## ZrPt [Cmcm]
DFT-r2SCAN results
formation energy: -1.2 eV/atom
experiment: formation enthalpy = -190 kJ/mol